Compound & Space group & System & measured & Functional & Remark & Result \\
\hline
indium(III) nitride & - & temperature: 300, grain: 20 & thermal conductivity 1.2 W/(cm K) & Boltzmann equation in r²SCAN+rVV10 & without scattering by electrons & mean lattice thermal conductivity at 300 K by the Boltzmann equation in r2SCAN 117.74 W/(m K); lattice thermal conductivity in its worst direction at 300 K by the Boltzmann equation in r2SCAN 113.36 W/(m K); ratio of the best direction's lattice thermal conductivity to the worst's at 300 K by the Boltzmann equation in r2SCAN 1.12; mean lattice thermal conductivity in r2SCAN with dispersion forces at 300 K in grains of 20 nm 13.28 W/(m K) \\
LaIrSb$_{3}$ & No. 57 & (101)-oriented surface & - & r²SCAN & - & surface energy 0.9 J/m2 \\
Pb$_{3}$Bi$_{2}$Te$_{6}$ & No. 12 & - & - & r²SCAN+rVV10 & - & density 7.71 g/cm³; energy above competing phases 43 meV/atom; cohesive energy 3.02 eV/atom \\
MgAs$_{2}$O$_{4}$ & No. 135 & start: r²SCAN, carriers: holes & - & G0W0 from r²SCAN & - & hole mass by G0W0, in the lightest direction 1.17 mₑ; hole mass by G0W0, in the heaviest direction 2.62 mₑ; assured density-of-states mass of the holes by G0W0 3.49 mₑ; complexity factor of the holes by G0W0 3.9; assured complexity factor of the holes by G0W0 2.9 \\
Li$_{7}$V$_{2}$O$_{6}$F$_{3}$ & No. 63 & - & - & r²SCAN+U & - & volume 10 Å³/atom \\
Ti3ON & R-3 & (2-1-13) surface & - & r²SCAN & - & surface energy 2.0 J/m2 \\
Ni$_{3}$Ga$_{2}$Al & No. 19 & - & - & r²SCAN & - & formation energy -0.5 eV/atom \\
Sc$_{2}$TiS$_{5}$ & No. 5 & (100)-oriented surface & - & r²SCAN & - & surface energy 0.2 J/m2 \\